DFT-PBEsol gives Sc₂La₂O₄SeS (space group Amm2) (remark: doubtful: the cell and its end members may not have kept one structure) an excess enthalpy over a mechanical mixture of Cmcm LaScO₂Se and Cmcm LaScO₂S of 2.839 meV atom⁻¹.